First-principles data

formula & symmetry & system & functional & remark & result \\
\hline
WMoS2Se2 & P-6m2 & - & rev-vdW-DF2 & - & cell parameter a 3.231 angstrom; c lattice constant 12.74 angstrom \\
2H-WS2 & P63/mmc & neutral S-on-W antisite, 24-atom cell & revTPSS & doubtful: the k-points may have missed a band edge, or a crossing of bands & calculated highest occupied to lowest unoccupied eigenvalue gap 0.184 eV \\